Computed values

Q: What does DFT (r2SCAN) give for K₂SeS₂O₆ (P2₁/c)?
A: The shortest S–O distance is 1.45 Å, the shortest Se–S distance is 2.28 Å and the shortest K–O distance is 2.67 Å.

Task: estimate the r²SCAN+rVV10 result for C₂₁H₁₄N₂OS (P1̄).
Answer: shortest C–H distance 1.08 Å, shortest C–O distance 1.22 Å, shortest C–N distance 1.32 Å, dNN(C–C) 1.37 Å and shortest C–S distance 1.70 Å